First-principles data

Q: What does r2SCAN give for vanadium at the Mo position in HfMoN2 (space group P-6m2) (12.5% V)?
A: The N(E) within ~0.4 eV of EF is 0.419 states/eV per atom.